Crystal, Space group, System, Method, Remark, Result, measured
GaInPSb, Pmm2, biaxially strained by +1% in the (001) plane, DFT (PBE), -, theoretical E_gap 0.00 eV, -
ScGaN2, P3m1, +3% biaxial strain in the (11-20) plane, DFT (PBE), -, cell volume per atom 13.7 Å3/atom, -
Ru2SnSi, P-6m2, -, revTPSS, doubtful: it includes the strain energy of another functional's geometry, ΔH_f 0.01 eV/atom, -
Ni6AlGe, P4/mmm, sheared by +1.2% between the [001] and [110] axes, DFT (PBE), -, net spin moment 0.11 μ_B/atom, -
LaYCu2Sb4, P4mm, -, DFT (PBEsol), -, density of states within about 0.2 eV of the Fermi energy 0.308 states/eV per atom, -
Sc6GaAlN8, P3m1, -, MACE-MPA-0 (machine-learned potential), doubtful, cell volume per atom 12.8 Å3/atom, -
Ta2Rh, I4/mcm, -, DFT (r2SCAN), -, density of states within about 0.2 eV of the Fermi energy 0.707 states/eV per atom, -
CsCNS, Pnma, -, DFT (PBEsol), -, theoretical E_gap 4.18 eV, -
GaB4As5, R3m, -, GFN1-xTB (tight binding), -, cell volume per atom 14.9 Å3/atom, -
TaNb3As2Sb2, Pmm2, -, DFT (r2SCAN), -, minimum optical phonon frequency ω_min at the Γ point (imaginary modes negative) 57.53 1/cm, -
Al2AsSb, R3m, biaxially strained by +1.6% in the (10-10) plane, revPBE+D3(BJ), -, "total energy per atom referenced to zero strain 5.203 meV/atom; average in-plane normal stress (+ tensile, − compressive) 2.029 GPa", -
Ge5Sn, P-62m, -, mBJ, doubtful: the gap is so narrow that the bands may be crossed or inverted, "theoretical direct gap E_g,dir 0.021 eV", -
Sr2InVO6, Fm-3m, -, DFT (r2SCAN), -, average electron effective mass 2.30 mₑ, -
In7GaP4As4, Pmm2, -, PET-MAD-S 1.6 (machine-learned potential), -, minimum optical phonon frequency ω_min at the Γ point (imaginary modes negative) 54.15 1/cm, -
MnFe2Ni9, P4/mmm, -, MACE-MPA-0 (machine-learned potential), -, elastic stiffness constant C44 131.0 GPa, -
α-V2O5, -, at p = 2 GPa, PBE+U+D3(BJ)-ATM, -, static dielectric constant κ 16.8, V2O5 (Pmmn) at ambient pressure: static permittivity 14
B2 IrAl, Pm-3m, -, DFT (PBE), -, cell volume per atom 13.6 Å3/atom, -
HgZn3S4, Pm, -, HSE06@PBE, -, "theoretical direct gap E_g,dir 2.170 eV", -
Ga4As3P, Cm, -1% biaxial strain in the (001) plane, GFN1-xTB (tight binding), -, "total energy per atom referenced to zero strain 1.565 meV/atom; average in-plane normal stress (+ tensile, − compressive) -1.081 GPa", -
trigonal BaSi2, P-3m1, -, DFT (PBE), -, density of states within about 0.2 eV of the Fermi energy 0.386 states/eV per atom; average electron speed at the Fermi level 5.737 10⁵ m/s, -
Ge2Au2Te5, P-3m1, P-3m1 order with 29% unlike pairs, DFT (PBEsol), -, theoretical E_gap 0.00 eV, -
In3GaS4, -, two-dimensional (2D) nanosheet, DFT (PBE), -, "theoretical direct gap E_g,dir 1.830 eV", -
BAlP2, P-4m2, -, DFT (PBE), -, elastic stiffness constant C33 230.5 GPa; elastic stiffness constant C44 89.16 GPa, -
SiSn, P6_3mc, -, DFT (PBEsol), doubtful: it includes the strain energy of another functional's geometry, total energy with respect to the Cm structure -100.5 meV/atom, -
HfTi2Ni3Sn3, Imm2, "under uniaxial strain of +1.6% in the [001] direction, other dimensions fixed", SevenNet-0+D3(BJ) (machine-learned potential), -, total energy per atom referenced to zero strain 3.010 meV/atom; uniaxial stress σ (positive in tension) 3.345 GPa, -
In2GaP3, Imm2, -, DFT (r2SCAN), -, minimum optical phonon frequency ω_min at the Γ point (imaginary modes negative) 70.38 1/cm, -
HfTi3O8, P2, biaxially strained by +0.75% in the (001) plane, DFT (PBE), -, maximum distance from O to its first-shell neighbors 2.200 Å; out-of-plane strain ε_⊥ for the (001) orientation -0.627 %, -
SnSi4C5, P3m1, -3.6% biaxial strain in the (0001) plane, GFN1-xTB (tight binding), without LO-TO splitting, maximum zone-center phonon frequency (no LO-TO splitting) 905 1/cm, -
AlBN2, P-4m2, sheared by +1.2% between the [100] and [001] axes, DFT (r2SCAN), -, total energy per atom referenced to zero strain 0.827 meV/atom; shear stress component 2.725 GPa, -
MgZnHf2O6, R3, -, DFT (PBEsol), -, cell volume per atom 11.4 Å3/atom, -
FeTaO2Te2, P2/m, -, DFT (PBEsol), -, density of states within about 0.4 eV of the Fermi energy 0.627 states/eV per atom; largest local magnetic moment (spin contribution) 2.767 μ_B, -
WSe3, P4/nmm, -, optB88-vdW, doubtful: it relaxed to a cell whose proportions differ from the given one's by over 8%, cell volume per atom 34.7 Å3/atom, -